{"compound": "Rb₄Np₃SbTe₈", "space_group": "R3̄m", "method": "r²SCAN+rVV10", "formation energy [eV/atom]": -1.22}
{"compound": "BaCaF₄", "space_group": "I4₁/amd", "method": "r²SCAN shifted to the HSE06 gap", "refractive index in the long-wavelength limit": 1.49, "electronic contribution to the dielectric constant": 2.23, "refractive index at 589 nm": 1.50, "Δn (long-wavelength limit)": 0.004, "birefringence (λ = 589 nm)": 0.005, "constringence": 95}
{"compound": "CaHfTiIr₂", "space_group": "I4̄m2", "method": "r²SCAN", "resistivity × MFP, worst axis [×10⁻¹⁶ Ω m²]": 19.5}
{"compound": "YbAl₃AmO₇", "space_group": "Cmm2", "method": "r²SCAN", "magnetic moment on the ytterbium atom [μ_B]": -0.46, "magnetic moment on the americium atom [μ_B]": 5.90}
{"compound": "C10H24ClGaN2O2", "space_group": "P-1", "method": "HSE", "theoretical bandgap [eV]": 6.34}
{"compound": "K2MnZr2S6", "space_group": "C2/m", "method": "r²SCAN+rVV10", "DOS-weighted average of E − E_VBM over occupied S 3p states [eV]": -2.63}
{"compound": "C₁₀H₁₂N₈S₂Zn", "space_group": "C2/c", "method": "r²SCAN + SOC", "valence-band spin splitting Δv [meV]": 0.00, "valence-band linear Rashba/Dresselhaus spin-splitting coefficient [eV Å]": 0.00, "spin splitting ΔCB [meV]": 0.00, "linear spin-splitting coefficient of the conduction band [eV Å]": 0.00}
{"compound": "A-site-ordered perovskite GdCu₃Mn₄O₁₂", "method": "r²SCAN+U", "bulk modulus B [GPa]": 218}
{"compound": "Ca₅Mg₄Ag", "space_group": "P4/mmm", "method": "r²SCAN", "formation energy [eV/atom]": -0.11}
{"compound": "Sc₂AlMoO₆", "space_group": "R3", "method": "r²SCAN+U", "effective hole mass parallel to the ab plane [m_0]": 8.8, "c-axis hole effective mass [m_0]": 4.3}
{"compound": "Ni₂InGa₂", "space_group": "P3̄m1", "method": "r²SCAN", "number of 4s electrons per gallium atom in filled states": 1.1, "normalized first moment of the occupied Ga 4s projected density of states about EF [eV]": -6.78, "number of 4p electrons per gallium atom in filled states": 2.2, "normalized first moment of the occupied Ga 4p projected density of states about EF [eV]": -3.78}
{"compound": "Sr₃UN₄", "space_group": "P2/c", "method": "r²SCAN", "bulk modulus B [GPa]": 106}
{"compound": "Co2O3", "space_group": "Pbca", "method": "r²SCAN + SOC", "valence-band spin splitting Δv [meV]": 0.00, "valence-band linear Rashba/Dresselhaus spin-splitting coefficient [eV Å]": 0.00, "spin splitting ΔCB [meV]": 0.00, "linear spin-splitting coefficient of the conduction band [eV Å]": 0.00}
{"compound": "K₃Ir₂O₆", "space_group": "R3̄", "method": "r²SCAN", "modulus of rigidity [GPa]": 24.1, "Young's modulus E [GPa]": 63.8, "Poisson's ratio": 0.32, "mass per unit volume [g/cm³]": 5.55, "bulk modulus −V(∂P/∂V) [GPa]": 55.1, "elastic anisotropy index Aᵁ": 3.1}
{"compound": "Cs3AcPu2Te6", "space_group": "C2/m", "method": "r²SCAN+rVV10", "number of 5f electrons per plutonium atom in filled states": 5.3, "DOS-weighted average of E − E_VBM over occupied Pu 5f states [eV]": -0.57, "number of 5s electrons per tellurium atom in filled states": 1.7, "DOS-weighted average of E − E_VBM over occupied Te 5s states [eV]": -10.09, "number of 5p electrons per tellurium atom in filled states": 4.7, "DOS-weighted average of E − E_VBM over occupied Te 5p states [eV]": -1.57}
{"compound": "B33 TiNi", "space_group": "Cmcm", "method": "r²SCAN", "Im ε_inter at ħω = 0.5 eV": 60, "Im ε_inter at ħω = 0.75 eV": 58, "Im ε_inter at ħω = 1 eV": 49, "Im ε_inter at ħω = 1.25 eV": 39, "Im ε_inter at ħω = 1.5 eV": 26, "Im ε_inter at ħω = 2 eV": 21}
{"compound": "Sr₃Ag₃Au₂", "space_group": "Cmcm", "method": "r²SCAN", "modulus of rigidity [GPa]": 17.3, "Young's modulus E [GPa]": 45.2, "Poisson's ratio": 0.30, "mass per unit volume [g/cm³]": 7.60, "bulk modulus −V(∂P/∂V) [GPa]": 37.5, "elastic anisotropy index Aᵁ": 0.24}
{"compound": "Rb₂RuO₂F₄", "space_group": "C2/m", "method": "r²SCAN", "V/N [Å³ per atom]": 16.2}
{"compound": "Na4Pd3RhO8", "space_group": "C2/m", "method": "r²SCAN", "theoretical band gap in the semiconducting spin channel [eV]": 1.25}
{"compound": "Cs3PbCd2F9", "space_group": "P-3m1", "method": "r²SCAN", "formation energy [eV/atom]": -2.72}
{"compound": "Pb₃Se₂S", "space_group": "Immm", "method": "r²SCAN+rVV10 shifted to the HSE06 gap", "refractive index in the long-wavelength limit": 3.97, "electronic contribution to the dielectric constant": 15.8, "refractive index at 589 nm": 5.03, "Δn (long-wavelength limit)": 0.012, "birefringence (λ = 589 nm)": 0.084, "direct absorption edge (α = 1 μm⁻¹) [eV]": 0.93}
{"compound": "Ba₃ScTi₂O₈", "space_group": "P3̄m1", "method": "r²SCAN+U", "g(EF) [per eV per atom]": 0.23}
{"compound": "Au₂Ge₂Bi", "space_group": "I4/mmm", "method": "r²SCAN", "magnitude of e²qQ/h at the Bi site [MHz]": 259, "highest-frequency Bi NQR line [MHz]": 43.2}
{"compound": "ScMg₁₄In", "space_group": "P4/mmm", "method": "r²SCAN", "bandwidth of hyperbolic dispersion [eV]": 0.00, "mean imaginary dielectric constant ε₂ due to interband transitions at wavelengths of 800 to 2500 nm": 67}